Computed values

Within DFT-r2SCAN, V₃InCd₂Ag₂O₁₂ [C2, no. 5] (without spin polarization) is found to have a computed smallest direct band-gap energy Eg,dir of 2.35 eV.
Within r2SCAN+rVV10, BiIn2O2F5 [Pnma] is found to have a computed smallest direct band-gap energy Eg,dir of 2.45 eV.
Within DFT-HSE06, RbKSi₂ (rubidium potassium silicide) [P23, no. 195] is found to have a computed smallest direct band-gap energy Eg,dir of 1.76 eV.
Y₂Ca₄GeSe₅ [C2/m, no. 12] was studied in DFT-HSE06, where its computed smallest direct band-gap energy Eg,dir equals 0.87 eV and its bandgap calculated with spin–orbit coupling (SOC) equals 0.68 eV.
Within DFT-HSE06, LaK₂Sb₄O₁₂Cl [R3̄, no. 148] is found to have a computed smallest direct band-gap energy Eg,dir of 3.77 eV.
WScO₄Cl [P4/nmm, no. 129] was studied in DFT-r2SCAN, where its computed smallest direct band-gap energy Eg,dir equals 4.07 eV.
Within DFT-HSE06, BiP₉ (bismuth phosphide) [P2₁, no. 4] is found to have a computed smallest direct band-gap energy Eg,dir of 2.26 eV, a bandgap calculated with spin–orbit coupling (SOC) of 2.03 eV and a mass per unit volume of 2.93 g/cm³.
Within r2SCAN+D4, AlS (aluminum monosulfide) [P6₃/mmc, no. 194] is found to have a computed smallest direct band-gap energy Eg,dir of 2.76 eV.
Cs₂Sb₃As₃Te [P1̄, no. 2] was studied in r2SCAN+rVV10, where its computed smallest direct band-gap energy Eg,dir equals 1.38 eV.
Within DFT-HSE06, Be₁₂GeSi₈B₃C₉N₃ [P6₃cm, no. 185] is found to have a computed smallest direct band-gap energy Eg,dir of 2.59 eV.
NdHF₁₀B₂ [P2₁/m, no. 11] was studied in DFT-HSE06 (remark: 4f levels left out), where its computed smallest direct band-gap energy Eg,dir equals 10.08 eV and its bandgap calculated with spin–orbit coupling (SOC) equals 10.05 eV.
Within r2SCANh, Na4CuCl5 [C2/m] is found to have a computed smallest direct band-gap energy Eg,dir of 4.60 eV, a mass per unit volume of 2.46 g/cm³ and a decomposition energy ΔEd (compound minus competing phases) of 17 meV/atom.
Within DFT-r2SCAN, Ca₂AlTaO₆ (calcium aluminum tantalum oxide) [P2₁/c, no. 14] is found to have a computed smallest direct band-gap energy Eg,dir of 4.85 eV.
Within HSEsol, CuP₃ (copper phosphide) [I4̄2d, no. 122] is found to have a computed smallest direct band-gap energy Eg,dir of 1.06 eV, a mass per unit volume of 3.87 g/cm³ and a decomposition energy ΔEd (compound minus competing phases) of 78 meV/atom.
Hg₂Ta₂O₇ (mercury tantalum oxide) [C2/c, no. 15] was studied in DFT-HSE06, where its computed smallest direct band-gap energy Eg,dir equals 2.80 eV and its bandgap calculated with spin–orbit coupling (SOC) equals 2.71 eV. Measurements on Hg2Ta2O7 (Fd-3m) find a band gap of 1.8 eV.
Within DFT-HSE06, W₃TeS₅ [Cmc2₁, no. 36] is found to have a computed smallest direct band-gap energy Eg,dir of 2.08 eV.